Computed values

Formula & Space group & System & Method & Remark & ⁶⁹Ga isotropic hyperfine coupling [MHz] & ⁶⁹Ga anisotropic hyperfine parameter b (A∥ = a + 2b) [MHz] \\
\hline
hexagonal GaN & - & Mn–Be complex (Mn$_{\mathrm{Ga}}$–Be$_{\mathrm{i}}$), charge +2, spin 2, about Cs symmetry, nucleus: Ga with 4 N at 1.92 to 1.95 Å, 3.24 Å from the atom with the most spin, mean of 2 alike & PBEsol on HSE06 geometries & the isotropic part lacks core polarization & 20.3 & 1.28 \\
β-Ga2O3 & C2/m & Hf on Ga's site next to Zn on Ga's site, charge +1, spin 1/2, on the Ga site with 4 O at a mean 1.84 Å and the Ga site with 6 O at a mean 2.00 Å, about C1 symmetry, nucleus: Ga with 4 O at 1.83 to 1.88 Å, 3.26 Å from the atom with the most spin & DD-PBE0 on HSE06 geometries & the isotropic part lacks core polarization & -29.6 & 0.48 \\